DFT results

## HfPdCuIn intermetallic (F$\bar{4}$3m)
DFT (PBEsol) results
bulk modulus: 152 GPa

## Au2Zn3Ga3 (R32)
HSE06 hybrid DFT results
computed band gap: 0.00 eV

## W$_{4}$Ni intermetallic (I4/m), ε$_{biax}$ = -1% in the (001) plane
r2SCAN meta-GGA results
strain normal to the (001) plane: 1.221 %

## Ta4Ir5P5 (I-4)
DFT (PBEsol) results
hole mass (harmonic mean over directions): 2.378 m_e

## C$_{8}$H$_{5}$FN$_{2}$O$_{6}$ (P$\bar{1}$)
r2SCAN+D3(BJ) results
remark: doubtful
hole mass (harmonic mean over directions): 7.887 m_e

## Co$_{13}$Fe$_{3}$ intermetallic (Amm2)
MACE-MPA-0 (machine-learned potential) results
remark: without LO-TO splitting
top optical phonon: 229 cm⁻¹

## ordered Cd$_{0.5}$Hg$_{0.5}$S$_{0.5}$Se$_{0.5}$ (P3m1), ε$_{biax}$ = -1.6% in the (0001) plane
Stillinger-Weber (force field) results
lowest optical phonon at the zone centre (negative if imaginary): 67.96 cm⁻¹

## CsLaS2 (R-3m), -0.8% biaxial strain in the (11-20) plane
r2SCAN meta-GGA results
volume: 32.5 Å³ per atom

## MnN$_{2}$O$_{2}$ (P$\bar{3}$m1)
HSE06 hybrid DFT results
net moment: 0.60 μB per atom

## Cs$_{2}$MnCl$_{5}$Br (I4mm), parallel magnetic moments
HSE12s results
largest spin moment on one atom: 3.554 μB

## LiSb$_{3}$O$_{4}$Br$_{2}$ (Amm2), ε$_{biax}$ = +1% in the (100) plane
r2SCAN meta-GGA results
mean electron mass: 0.56 electron masses

## MgZrNi$_{2}$ intermetallic (P4$_{2}$/mmc)
HSE06 hybrid DFT results
density of states within about 0.4 eV of the Fermi level: 0.484 states/eV per atom

## SrNiPb$_{3}$ intermetallic (I4mm)
DFT (PBEsol) results
volume: 26.6 Å³ per atom

## Cd5BeS3Se3 (P3m1)
MS1 results
hole mass (harmonic mean over directions): 0.417 m_e

## Al4ZrGeS10 (Amm2)
HSE06 hybrid DFT results
computed band gap: 1.42 eV

## chromium iridium cobalt silicide (Cr$_{4}$IrCoSi$_{2}$) (P$\bar{4}$m2)
SevenNet-l3i5 (machine-learned potential) results
shear modulus (Hill average): 74.28 GPa
Young's modulus (Hill average): 203.5 GPa
elastic constant C11: 395.3 GPa
elastic constant C12: 143.3 GPa
elastic constant C13: 239.5 GPa
elastic constant C33: 311.6 GPa

## magnesium beryllium cadmium telluride (Mg$_{2}$BeCd$_{3}$Te$_{6}$) (P3m1)
PET-OMat-S (machine-learned potential) results
energy of formation: -0.53 eV per atom

## Pt$_{5}$Cu intermetallic (P$\bar{6}$2m)
MEAM (force field) results
remark: without LO-TO splitting
top optical phonon: 182 cm⁻¹

## neptunium(IV) bromide (I4$_{1}$/amd)
HSE06 hybrid DFT results
remark: doubtful
computed band gap: 1.53 eV

## Sb$_{3}$AlN$_{2}$As$_{2}$ (P3m1)
r2SCAN+SOC results
remark: doubtful: the gap is so narrow that the bands may be crossed or inverted
computed smallest direct gap: 0.208 eV

## iridium silicide (Ir$_{3}$Si) (Fm$\bar{3}$m)
DFT (PBEsol) results
lowest optical phonon at the zone centre (negative if imaginary): -98.29 cm⁻¹

## WMoSSe3 (C2/m)
HSE06+D3(BJ) results
computed band gap: 1.34 eV

## MoCd$_{6}$ intermetallic (Fm$\bar{3}$m)
r2SCAN meta-GGA results
shear modulus (Hill average): 38.21 GPa
Young's modulus (Hill average): 99.22 GPa
elastic constant C11: 113.8 GPa
elastic constant C12: 66.17 GPa
elastic constant C44: 52.49 GPa
Poisson's ratio (Hill average): 0.298

## stannite Cu2CdSnSe4 (I-42m)
PET-MAD-S 1.6 (machine-learned potential) results
energy of formation: -0.45 eV per atom

## tungsten titanium iridium oxide (WTiIr$_{2}$O$_{8}$) (Cmm2), ε$_{biax}$ = +1% in the (100) plane
r2SCAN meta-GGA results
longest distance from O to its first shell of neighbours: 2.121 Å
strain normal to the (100) plane: -0.481 %

## NiAs-type beryllium telluride (P6$_{3}$/mmc), at 20 gigapascals
HSE06 hybrid DFT results
density of states within about 0.2 eV of the Fermi level: 0.104 states/eV per atom

## PdAg2O (Cmcm)
HSE06 hybrid DFT results
density of states within about 0.2 eV of the Fermi level: 0.152 states/eV per atom

## Ca2BiI (R-3m)
r2SCAN meta-GGA results
density: 4.792 g/cm³
mean distance to the nearest neighbour: 3.225 Å
lattice constant a: 4.690 Å
lattice constant c: 22.70 Å
mean distance from the Ca site to its 6 nearest neighbours: 3.313 Å

## lutetium zirconium silicide (LuZrSi$_{2}$) (Amm2)
DFT (PBEsol) results
computed band gap: 0.00 eV

## rhombohedral bismuth iron oxide, sheared by +3.6% between the [0001] and [11$\bar{2}$0] axes
r2SCAN+rVV10 results
net moment: 0.00 μB per atom
expt.: BiFeO3 (perovskite): saturation moment per atom = 0.01 μB (in a saturating field, 5 K, weak ferromagnetism of canted antiferromagnet, epitaxial film, SQUID magnetometry)

## mercury gallium oxide (Hg$_{3}$Ga$_{2}$O$_{6}$) (R$\bar{3}$c)
SevenNet-0+D3(BJ) (machine-learned potential) results
remark: without LO-TO splitting
top optical phonon: 681 cm⁻¹

## Y2AuCu (Fm-3m)
rev-vdW-DF2 results
computed band gap: 0.00 eV